Simulation summary

bare GaN(10-10), ordered monolayer of the sulfonic acid C8H18O3S (R-SO3H → RSO3* + H*, R = octyl, H* on a surface anion), 2.43 molecules per nm², 2 per cell
functional: r2SCAN+rVV10 on rev-vdW-DF2 geometries
remark: this kind of calculation missed its lab check; such changes were mostly too negative
change in work function on coating (the step in the vacuum level, with no band bending): -0.05 eV

stibnite Sb2S3 (Pnma), Re on Sb's site, on the 4c site with 6 S neighbours at a mean 2.84 Å
functional: HSE06 hybrid DFT
remark: this charge state isn't settled
distance from the Re atom to its nearest neighbour, S (charge 0): 2.37 Å
displacement of the Re atom from the lattice site (charge 0): 0.11 Å
distance from the Re atom to its nearest neighbour, S (charge -1): 2.36 Å
displacement of the Re atom from the lattice site (charge -1): 0.12 Å
distance from the Re atom to its nearest neighbour, S (charge -2): 2.37 Å
displacement of the Re atom from the lattice site (charge -2): 0.11 Å

the reaction Al(N(CH3)2)(Cp)* → Al(N(CH3)2)* + (Cp)* on Al/Cu-terminated η2-CuAl(001) (axes b < c < a)
functional: optB88-vdW//rev-vdW-DF2
remark: this method puts whole depositions too far uphill
reaction energy (each species adsorbed separately): -0.14 eV

pristine AlN(101̄0), Cl atom (bonded to Si; one of 2 alike) of intact adsorbed SiHCl3, coverage 1.08 per nm²
functional: PBEsol ΔSCF on r2SCAN+rVV10 geometries
remark: not checked against measurements; partly dissociated, with a bond stretched by over 18%; at best metastable, as a reacted form is lower
core-level Cl 2p3/2 binding-energy shift (relative to Cl bonded to Si in gaseous SiHCl3): -1.80 eV

reaction Hf(CH3)2Cp2* → Hf(CH3)Cp2* + CH3* on Si-terminated HfSi(210) (axes b < c < a)
functional: rev-vdW-DF2
remark: this method puts whole depositions too far uphill
reaction energy (each species adsorbed separately): -0.34 eV

a Si dangling bond (backed by three O) near the interface of nitrided SiO2 on Si0.75Ge0.25(110) strained to Si, 6.1 Å into the amorphous SiO2 from interface 1, total charge 0, reaction: Si• + H2O → Si-OH + H
functional: LC-ωPBE + transition-state theory with a kT/h prefactor
remark: one path at one site in one model; the bonds that change differ from those named; only one step of a longer route, starting from an intermediate; the products have a lower arrangement; not checked against measurements
log10 of the zero-point-corrected reverse rate per second (at 125 °C): -2.0
log10 of the zero-point-corrected reverse rate per second (at 400 °C): 4.3

ZnO, copper–vacancy defect pair (Cu_Zn–Vac_O), net spin 1 μB at charge +2 and 0 μB at charge +1
functional: DD-r2SCAN
remark: such values missed their lab check
emission width at 0 K (hole capture at charge +1): 0.45 eV

TS(CrO₂Cl₂ + SiH₂Cl₂ → CrO(SiH₂ClO)Cl₃, gas-phase addition), singlet path
functional: ωB97X-D3(BJ)
Si-Cl distance (breaking bond): 2.30 Å
Si-Cl Mayer bond order (breaking bond): 0.73
Cr-Cl distance (forming bond): 2.94 Å
Cr-Cl Mayer bond order (forming bond): 0.34
Si-O distance (forming bond): 1.84 Å
Si-O Mayer bond order (forming bond): 0.61

Ge, arsenic–carbon defect pair (As_Ge–C_Ge), net spin 0 μB at charge +1 and 1 μB at charge 0
functional: HISS
remark: the pair isn't bound at some charges; this method missed its lab check
transition level above valence band (+1/0): 0.42 eV
transition level below conduction band (+1/0): 0.64 eV

Si–N bond hydrolysis of the Si₃N₄ cluster model Si(NHSiH₃)₂(OH)–NHSiH₃ in water, assisted by CH₃COOH, 3 further explicit waters, etchant at 1 mol/L, associative path
functional: PBE0-D3(BJ)/SMD//B3LYP-D4
remark: this method missed its lab check; ωB97M-V's Si-N barriers are far below those from measured etch rates
Gibbs energy barrier at 25 °C (largest rise from the reactants or any minimum reached first): 62.1 kJ/mol
log10 of the Eyring rate per bond in s⁻¹ (25 °C, 1 mol/L of etchant): 1.9

RuSi (No. 221), vacancy-mediated migration of platinum, on Ru's site, paired with a vacancy of Ru
functional: RPBE on r2SCAN geometries
remark: not checked against measurements; an upper bound; activation energies built on it missed their lab check
migration barrier (in all three dimensions): 3.65 eV
top of the highest hop in which the guest moves (above the lowest guest-vacancy pair): 2.59 eV

rhombohedral BaTiO3 (R3m), interstitial Fe
functional: DD-RSH-CAM
remark: a lower state may be missing; less sure for a partly filled d or f shell; this method missed its lab check
transition level above valence band (+4/+3): 0.97 eV
transition level below conduction band (+4/+3): 4.22 eV

A-La₂O₃, strontium–vacancy defect pair (Sr_La–Vac_O), charge 0, spin 1/2, on the O site with 6 La at a mean 2.73 Å, about Cs symmetry, nucleus: La with 7 O at 2.35 to 2.73 Å, 5.52 Å from the atom with the most spin
functional: r2SCAN on HSE06 geometries
net spin on the atom (in its Voronoi cell): 0.001 electrons

homogeneous gas reaction in which Ni(CO)₃ oxidatively adds HF to afford NiHF(CO)₃
functional: transition-state theory with Eckart tunneling on ωB97M-V//ωB97X-D3(BJ)
remark: this method missed its lab check on rates; may be far slower at low pressure
log10 of the rate constant in cm³ molecule⁻¹ s⁻¹ (100 °C, high-pressure limit): -34.0
log10 of the rate constant in cm³ molecule⁻¹ s⁻¹ (200 °C, high-pressure limit): -29.4
log10 of the rate constant in cm³ molecule⁻¹ s⁻¹ (300 °C, high-pressure limit): -26.4
log10 of the rate constant in cm³ molecule⁻¹ s⁻¹ (400 °C, high-pressure limit): -24.3

AlIn₃As₄ (No. 215), substitutional niobium impurity at the indium site, an ordered alloy
functional: r2SCAN+rVV10 with HSE06 band edges
remark: such peaks were too low in GaN
emission peak if radiative (hole capture at charge 0): 0.49 eV

IrSi (No. 62), freestanding 0.83-nm-thick (101)-oriented thin film, 12 atomic layers, both faces Ir-terminated and cut 0.21 Å above the next Si layer
functional: RPBE on rescaled r2SCAN geometries
remark: this method missed its lab check on elements' work functions
work function: 4.47 eV

a-InGaZnO (In:Ga:Zn = 1:3:6), O atom (of those within 4 Å) whose 1s level changes most at interstitial H (charge -1)
functional: LAK ΔSCF on r2SCAN geometries
remark: not checked against measurements; a learned potential made the glass; without the cell's charged background, about 0.2 eV higher per unit of positive charge; some sites include a lasting rearrangement of the glass; most sites probably have a lower form
core-level O 1s binding-energy shift (relative to its element's mean in the defect-free film, mean over the 3 sites where it's bonded to 1 In, 1 Ga and 1 Zn): -0.45 eV
core-level O 1s binding-energy shift (relative to its element's mean in the defect-free film, mean over the 3 sites where it's bonded to 4 Zn): -0.69 eV

bare Co(0001) slab, C atom (in C2H5Zn; bonded to 2 H, C and Zn) of the adsorbed product of the step ZnEt2 → ZnEt* + Et*, coverage 1.19 per nm²
functional: r2SCAN on r2SCAN+rVV10 geometries
remark: the product may have lower forms; the hole is probably overscreened in this small cell
Bader charge of C (with the core hole, counting its charge): -1.10 e
adsorbate's gain of Bader electrons with the core hole (which overstates the charge transfer): 0.73

polar orthorhombic (Pca21) Hf₀.₅Zr₀.₅O₂ with Ba on 3.12% of the cation sites and Ta on 6.25% of the cation sites, stress-free, one quasi-random Zr15Hf14Ta2BaO64 cell, uniform polarization reversal with oxygen crossing the cation planes, through Pbcm
functional: r2SCAN+rVV10
remark: this method missed its lab check; real films switch at far lower fields
intrinsic coercive field from the path's steepest slope (forward): 15.5 MV/cm
intrinsic coercive field from the path's steepest slope (backward): 16.0 MV/cm

α-Ga2O3 (R-3c), As on O's site, charge +5, As relaxed off the site, like an interstitial beside a vacancy
functional: r2SCAN meta-GGA
displacement of As from the lattice site: 1.13 Å

B diffusion along the fcc Cu Σ3[11̄0](111) STGB
functional: DFT (PBEsol)
remark: the same calculation in r2SCAN missed its lab check
segregation energy from its most stable site in bulk Cu (negative if bound): 0.00 eV

otherwise H-saturated diamond(001)-2×1 slab, reaction H(g) + Cl* → HCl(g) (abstraction by a radical) at a surface C atom, a neighbouring C bears H, 1.01 nm² cell
functional: r2SCAN+rVV10
remark: this method missed its lab check on barriers
activation barrier (from the adsorbed state): 0.10 eV
transition-state energy (relative to the separated reactants): 0.01 eV
reverse barrier (from the adsorbed products): 0.88 eV
overall barrier (largest rise from any state to a later one, desorption included): 0.18 eV

α-cristobalite SiO2(101) with 4.9 NH2 per nm², Al atom (in AlCl2; bonded to 2 Cl, and to 2 N of the surface) of the adsorbed product of the step N-H* + AlCl3 → N-AlCl2* + HCl, coverage 0.61 per nm²
functional: PBEsol ΔSCF on r2SCAN+rVV10 geometries
remark: its lab check passed, but had no case like this; one of several forms of this termination; the surface is metastable, as it has a lower form; its calibration, in a metal, may not carry over; the product may have lower forms
core-level Al 2p3/2 binding energy (from the vacuum level of the adsorbate-free surface, calibrated to one measured line): 78.76 eV

HfSiO4 (I41/amd), Al on Si's site next to interstitial H, in its lowest form at each charge
functional: r2SCAN meta-GGA
remark: the pair may not be bound; not checked against measurements
transition level above valence band (0/-2): 4.39 eV
pressure coefficient of the transition level's height above the valence band (0/-2): 11 meV/GPa
pressure coefficient of the transition level's depth below the conduction band (0/-2): 14 meV/GPa